Calculated properties

hydroxylated (101) face of α-cristobalite SiO$_2$ with 4.9 OH nm⁻² present as single silanols, gain peak (mostly the O-H stretch of weakly hydrogen-bonded OH bonded to Mg and Si) in the infrared difference spectrum (after less before, reacting groups only, field normal to the surface, 20 cm-1 line width) of the step Mg-O-H* + HfCl4 → Mg-O-HfCl3* + HCl (earlier: MgCp2 binds at O-H and loses Cp as CpH, then H2O replaces the grafted group's Cp with OH, releasing CpH), lateral cell size 1.6 nm² by r2SCAN+rVV10 (remark: not checked against measurements; other bonds also changed, which the equation doesn't show; the product may have lower forms) -> IR intensity gain per cell, expressed as a single line of equal peak height 180 km/mol
hydroxylated α-Al$_2$O$_3$(0001) with a bridging OH density of 15.3 nm⁻², gain peak (mostly the O-H stretch of hydrogen-bonded OH bonded to two Al and Hf; the lower in wavenumber of 2 such) in the infrared difference spectrum (after less before, reacting groups only, field normal to the surface, 20 cm-1 line width) of the step O-H* + Hf(OMe)4 → O-Hf(OMe)3* + MeOH, lateral cell size 1.4 nm² by r2SCAN+rVV10 (remark: not checked against measurements; the product may have lower forms) -> IR intensity gain per cell, expressed as a single line of equal peak height 1.8 km/mol
β-Si3N4(0001) with 6.0 NH2 and 6.0 NH per nm², gain peak (mostly the N-H stretch of hydrogen-bonded NH2 bonded to Si; the higher in wavenumber of 2 such) in the infrared difference spectrum (after less before, reacting groups only, field normal to the surface, 20 cm-1 line width) of the step N-HfCl(NH2)2* + NH3 → N-Hf(NH2)3* + HCl (earlier: HfCl4 binds at N-H and loses Cl as HCl, then NH3 replaces the grafted group's Cl with NH2, releasing HCl (twice)), 1.5 nm² cell by r2SCAN+rVV10 (remark: not checked against measurements; the product may have lower forms) -> IR intensity gain per cell, expressed as a single line of equal peak height 28 km/mol
pristine Si(100) in the p(2×2) asymmetric-dimer structure, gain peak (mostly the umbrella of CH3 bonded to N) in the infrared difference spectrum (after less before, reacting groups only, field normal to the surface, 20 cm-1 line width) of the step SiMe3(NMe2) → SiMe3* + NMe2*, lateral cell size 1.2 nm² by r2SCAN+rVV10 (remark: not checked against measurements; the product may have lower forms) -> IR intensity gain per cell, expressed as a single line of equal peak height 4.3 km/mol
bare Ru(0001), gain peak (mostly the C-O stretch of CO bonded to Ru) in the infrared difference spectrum (after less before, reacting groups only, field normal to the surface, 20 cm-1 line width) of the step Ni(CO)4 → Ni(CO)3* + CO*, 1.0 nm² cell by r2SCAN+rVV10 (remark: not checked against measurements; the product may have lower forms) -> IR intensity gain per cell, expressed as a single line of equal peak height 100 km/mol